Simulation summary

HSE06 + one-dimensional multiphonon theory gives the vacancy-La pair (V_{O}–La_{Hf}) in m-hafnium(IV) oxide (O site with 3 Hf ligands, mean bond length 2.08 Å, net spin moment 0 μB when the charge is -1 and 1 μB when it is -2) (remark: such values missed their lab check badly, and real capture can be far faster) an electron capture cross section by direct multiphonon emission at 300 K for the defect in charge state -1 of 4.9e-18 cm², an electron capture cross section by direct multiphonon emission at 150 K for the defect in charge state -1 of 3.7e-19 cm², an electron capture cross section by direct multiphonon emission at 450 K for the defect in charge state -1 of 1.8e-17 cm², an electron trapping coefficient at 300 K via direct multiphonon emission, trap charge state -1 prior to capture of 4.6e-11 cm³/s and a local Arrhenius activation energy of the electron-capture cross-section σn at about 300 K, trap charge -1 before capture of 0.09 eV.